DFT results

Within AM05, tetragonal Au₂AgAl (P4/mmm, no. 123) is found to have a ΔEf of -0.25 eV/atom.
Within r2SCAN-L, tetragonal VCo₂Zn (P4/mmm, no. 123) is found to have a ΔEf of -0.11 eV/atom.
Within MACE-MPA-0 (machine-learned potential), orthorhombic ordered Sr₀.₅Ca₀.₅AgZnSi₂ (C222, no. 21) is found to have a ΔEf of -0.31 eV/atom.
Within vdW-DF3-opt1, Zn2F3I (Cm) is found to have a ΔEf of -1.80 eV/atom.
Within DFT (LDA), trigonal Cd₃Hg₃S₂Se₄ (P3̄m1, no. 164) (remark: doubtful: it includes the strain energy of another functional's geometry) is found to have a ΔEf of -0.33 eV/atom.
Within DFT (LDA), orthorhombic ordered Sc₀.₅Al₀.₅N (Cmmm, no. 65) is found to have a ΔEf of -1.81 eV/atom.
Within DFT-PBEsol, monoclinic CuHgInTe₃ (Cm, no. 8) is found to have a ΔEf of -0.19 eV/atom.
hexagonal WV₃S₈ (P6̄m2, no. 187) was studied in DFT (LDA) (remark: doubtful), where its ΔEf equals -1.06 eV/atom.
CuAlBi (P63mc) was studied in DFT (r2SCAN), where its ΔEf equals 0.18 eV/atom.
Within rSCAN, PtRh2 (Cmcm) (remark: doubtful: it includes the strain energy of another functional's geometry) is found to have a ΔEf of 0.05 eV/atom.
Within r2SCAN+SOC, AgPS3 (Immm) is found to have a ΔEf of -0.10 eV/atom.
CaGeIn4Se8 (R3m) was studied in DFT (r2SCAN), where its ΔEf equals -0.77 eV/atom.
kesterite Ag₂ZnSiS₄ was studied in AM05, where its ΔEf equals -0.46 eV/atom.
Y2Cu3Ga (Cm) was studied in DFT (r2SCAN), where its ΔEf equals -0.41 eV/atom.
Within DFT (LDA), monoclinic Ga₄Al₃N₅P₂ (Cm, no. 8) (remark: doubtful: it includes the strain energy of another functional's geometry) is found to have a ΔEf of -0.76 eV/atom.
orthorhombic MgMn₂O₃ (Immm, no. 71) was studied in hybrid DFT (HSE06) (remark: not the ground state), where its ΔEf equals -2.15 eV/atom.
rhombohedral Pt₃Se₂ (R32, no. 155) was studied in WC, where its ΔEf equals 0.07 eV/atom.
Within MACE-MPA-0 (machine-learned potential), tetragonal SrPdRuGe₂ (I4̄m2, no. 119) is found to have a ΔEf of -0.61 eV/atom.
tetragonal ordered Ga₀.₂₅Al₀.₇₅P₀.₅Sb₀.₅ (P4̄m2, no. 115) was studied in DFT-PBEsol, where its ΔEf equals -0.28 eV/atom.
Within DFT-PBEsol, rhombohedral Li₆As₂O₆SeS (R3, no. 146) is found to have a ΔEf of -1.24 eV/atom.
tetragonal MgCoGa (I4mm, no. 107) was studied in optB88-vdW (remark: doubtful: it includes the strain energy of another functional's geometry), where its ΔEf equals -0.10 eV/atom.
LaPt4Al3 (R-3m) was studied in optB88-vdW (remark: doubtful: it includes the strain energy of another functional's geometry), where its ΔEf equals -1.08 eV/atom.
Within rVV10, orthorhombic Ta₅VSe₄ (Cmmm, no. 65) is found to have a ΔEf of -0.42 eV/atom.
Within MACE-MPA-0 (machine-learned potential), hexagonal BaHOI (P6₃mc, no. 186) is found to have a ΔEf of -2.01 eV/atom.